DFT results

formula & case & theory & remark & result \\
\hline
OH-terminated α-cristobalite SiO2(101) with 4.9 single Si-OH groups per nm² & band of the twist of CH2 bonded to C and Mo (mixed with the rock of CH3 bonded to C; one mode per cell) at the reacting site after the step O-MoCl4* + BEt3 → O-MoEtCl3* + BEt2Cl (earlier: MoCl5 binds at O-H and loses Cl as HCl), 1.6 nm² supercell & r2SCAN+rVV10 & such values missed their lab check in r2SCAN+rVV10; the product may have lower forms & harmonic frequency 887 cm-1; harmonic frequency with H replaced by D 638 cm-1 \\
hydroxylated monoclinic HfO2(-111), with 2.3 terminal OH and 2.3 bridging OH per nm² & Ni atom (in C3NiO3; bonded to 3 C, and to O of the surface) of the adsorbed product of the step Ni(CO)4 → Ni(CO)3* + CO, coverage 0.76 per nm² & r2SCAN+rVV10 & the product may have lower forms & minimum Ni–C bond length 1.76 Å; d_max(Ni–C) 1.79 Å; adsorbate–surface Ni–O bond length 2.02 Å; height z (z = 0 at the top heavy atom of the adsorbate-free surface) 0.8 Å \\
GaF3(01-12) plus one GaF3 unit & ligand transfer F* + HCl → Cl* + HF, which hands Cl to the added Ga atom (originally bonded to 6 F), surface unit cell of 2.01 nm² & transition-state theory on ωB97M-V//r2SCAN+rVV10 & r2SCAN+rVV10 missed its lab check on barriers; a barrierless path may exist; a surface atom is also pulled from its site; the saddle may be that of another motion & log10 of the pseudo-first-order rate constant in s⁻¹ per free site, from the gas at 1 Torr and 150 °C 0.2; log10 of the pseudo-first-order rate constant in s⁻¹ per free site, from the gas at 1 Torr and 250 °C 0.6; log10 of the pseudo-first-order rate constant in s⁻¹ per free site, from the gas at 1 Torr and 350 °C 0.9; log10(k/s⁻¹) from the adsorbed state at 150 °C 6.9; log10(k/s⁻¹) from the adsorbed state at 250 °C 7.9; log10(k/s⁻¹) from the adsorbed state at 350 °C 8.5 \\
Zn–Se bond cleavage in Zn(OH)(H2O)2-SeH (a cluster model of ZnSe) by OH⁻ in aqueous solution & hydrolysis reaction, 3 additional explicit waters, etchant concentration 1 mol/L & ωB97M-V/SMD//B3LYP-D4 & this method missed its lab check; includes the metal's uptake of water; the metal may hold too few waters & electronic energy of the reactant complex relative to the isolated reactants -114.1 kJ/mol; electronic energy of the transition state relative to the separated reactants (Zn-O forms and Zn-Se breaks) -68.9 kJ/mol; electronic energy of the product complex relative to the isolated reactants -81.4 kJ/mol \\